DFT results

| crystal | symmetry | theory | remark | result |
|---|---|---|---|---|
| SrIrGa | P4/nmm | r2SCAN | - | localized surface plasmon resonance quality factor −ε1/ε2 at 633 nm 0.13; fraction of incident sunlight absorbed by an opaque specimen 46 %; VLT (10 nm film) 32 %; hyperbolic bandwidth 0.00 eV; mean imaginary dielectric constant ε₂ due to interband transitions at wavelengths of 800 to 2500 nm 30 |
| Mg3Hf2 | R-3m | r2SCAN | - | stiffness coefficient c11 135 GPa; stiffness coefficient c12 41.3 GPa; stiffness coefficient c13 15.9 GPa; stiffness coefficient c33 137 GPa; stiffness coefficient c44 18.0 GPa; stiffness coefficient c14 -21.2 GPa |
| Ca7Sn2GeN2 | Cmmm | r2SCAN | - | stiffness coefficient c44 41.3 GPa; stiffness coefficient c55 46.1 GPa; stiffness coefficient c66 47.1 GPa |
| RbTlFeCl5 | C2/c | r2SCAN+U+rVV10 | - | E_above_hull 74 meV per atom; crystallographic density Dx 3.56 g/cc; ΔEf with SOC -1.337 eV atom⁻¹ |
| Cu2InS3 | Fdd2 | r2SCAN | - | worst-axis ρ0λ 37.4 ×10⁻¹⁶ Ω m² |
| NiSc2GeO6 | R3 | r2SCAN+U | - | absolute value of the nuclear quadrupole coupling constant of germanium 3.39 MHz; highest NQR transition frequency for Ge 0.565 MHz |
| KPbBr3 | R3c | r2SCAN+rVV10 | - | formation energy from the elements -1.4 eV atom⁻¹ |
| ordered Sr0.5Ca0.5Se | P4/nmm | r2SCAN+rVV10 | - | stiffness coefficient c11 91.1 GPa; stiffness coefficient c12 40.5 GPa; stiffness coefficient c13 16.8 GPa; stiffness coefficient c33 117 GPa; stiffness coefficient c44 25.5 GPa; stiffness coefficient c66 49.4 GPa |
| Ag2Au | I4/mmm | r2SCAN | - | real relative permittivity (n² − k²) at 633 nm -16; imaginary part of the relative permittivity at 633 nm 2.0 |
| Hf2ZrPdCu2Al3 | Amm2 | r2SCAN | - | mean imaginary dielectric constant ε₂ due to interband transitions at wavelengths of 800 to 2500 nm 35 |
| EuClF | P4/nmm | r2SCAN | - | electron occupation of the 5d subshell per europium atom 0.8; normalized first moment of the occupied Eu 5d projected density of states about the VBM -6.90 eV; electron occupation of the 4f subshell per europium atom 7.0; normalized first moment of the occupied Eu 4f projected density of states about the VBM -0.10 eV; electron occupation of the 3p subshell per chlorine atom 5.4; normalized first moment of the occupied Cl 3p projected density of states about the VBM -5.78 eV |
| InBr2F | Immm | r2SCAN+rVV10 | - | in-plane me* 0.32 m₀; electron density-of-states effective mass 0.34 m₀; effective density of states for electrons at room temperature 5e+18 cm⁻³; energy separation between the two lowest conduction bands 3.83 eV; effective mass of holes 2.8 m₀; in-plane hole effective mass 2.7 m₀ |
| Ag3ReBr2F6 | C2/m | HSE06 | - | computed energy band gap 1.4 eV |
| Zr4CN | I41md | r2SCAN | - | ε2^inter(3 eV) 10; ε2^inter(5 eV) 9.1 |
| Y4CS3 | Cmmm | r2SCAN | - | ε2^inter(0.5 eV) 56; ε2^inter(0.75 eV) 14; ε2^inter(1 eV) 6.2; ε2^inter(1.25 eV) 7.0; ε2^inter(1.5 eV) 5.3; ε2^inter(2 eV) 2.7 |
| LiLaNp2O8 | Cmmm | r2SCAN | - | average volume per atom 15 Å³/atom |
| TlFeNpO6 | P-31c | r2SCAN+U | - | mean atoms-in-molecules (AIM) charge on Tl 1.74 e; mean atoms-in-molecules (AIM) charge on Fe 1.92 e; mean atoms-in-molecules (AIM) charge on Np 2.83 e; mean atoms-in-molecules (AIM) charge on O -1.08 e |
| La6N3SeS2 | C2/m | r2SCAN | - | electron occupation of the 5d subshell per lanthanum atom 1.6; La 5d-band center vs. EF (occupied states) -2.80 eV; electron occupation of the 4f subshell per lanthanum atom 0.2; La 4f-band center vs. EF (occupied states) -2.58 eV; electron occupation of the 2p subshell per nitrogen atom 4.0; N 2p-band center vs. EF (occupied states) -2.73 eV |
| Hg3BeTe4 | P-43m | r2SCAN with spin–orbit coupling | - | r2SCAN+SOC band gap 0.29 eV |
| C18H36N8O8S2 | P-1 | r2SCAN+rVV10 | - | stiffness coefficient c11 33.7 GPa; stiffness coefficient c12 21.8 GPa; stiffness coefficient c13 22.0 GPa; stiffness coefficient c22 64.0 GPa; stiffness coefficient c23 32.2 GPa; stiffness coefficient c33 34.0 GPa |
| Sn6AsSe3S2 | C2/m | r2SCAN+rVV10 | - | DOS at the Fermi level 0.28 per eV per atom |
| Ag3IF2 | C2/m | HSE06 | - | computed minimum direct band gap 2.13 eV; computed Eg^SOC 1.99 eV; computed lowest direct bandgap including spin-orbit interaction 1.99 eV |
| Ca2SnGeTe4 | P2/m | r2SCAN+rVV10 | - | computed lowest direct bandgap including spin-orbit interaction 1.17 eV |
| LiPO2F2 | C2/c | r2SCAN | - | electron density-of-states effective mass 0.66 m₀; effective density of states for electrons at room temperature 1.4e+19 cm⁻³; energy separation between the two lowest conduction bands 1.26 eV; effective mass of holes 29 m₀; effective hole mass for density of states calculations 17 m₀; effective DOS Nv (T = 300 K) 1.7e+21 cm⁻³ |
| Ba3La3Ti4NbO18 | R3m | r2SCAN | - | principal component of the electric field gradient at the niobium site 1.05 ×10²¹ V/m²; η of the EFG at Nb 0.00; absolute value of the nuclear quadrupole coupling constant of niobium 8.09 MHz; highest NQR transition frequency for Nb 1.35 MHz |
| MgV2I6 | C2/m | r2SCAN+U+rVV10 | - | average volume per atom 33 Å³/atom |
| Mn2GaB2 | Cmmm | r2SCAN | metallic, and in good metals electrons carry most of the heat | ratio of bulk modulus to shear modulus 1.29; speed of sound (longitudinal) 6.43 km s⁻¹; transverse sound velocity 3.97 km s⁻¹; average sound velocity 4.38 km s⁻¹; Debye temperature θD 606 K; minimum lattice contribution to the thermal conductivity 1.7 W m⁻¹ K⁻¹ |
| ordered SrTe0.5Se0.5 | R3m | r2SCAN+rVV10 | - | principal component of the electric field gradient at the tellurium site 3.78 ×10²¹ V/m²; η of the EFG at Te 0.00; principal component of the electric field gradient at the selenium site -2.77 ×10²¹ V/m²; η of the EFG at Se 0.00 |
| NaNbAs2O7 | P1 | r2SCAN | - | effective mass of electrons at an angle of 12° to [110] 2.3 m₀; effective mass of electrons at an angle of 10° to [1−10] 5.8 m₀; electron m* at 5° relative to the a–b plane normal 15 m₀ |
| La2RhSe | Cmcm | r2SCAN+rVV10 | - | formation energy from the elements -1.5 eV atom⁻¹ |
| Ba2GaSn3 | Cm | r2SCAN | - | formation energy from the elements -0.7 eV atom⁻¹ |
| Ca4FeNi2C5 | C2/m | r2SCAN | - | net spin moment 0.0 μB/atom |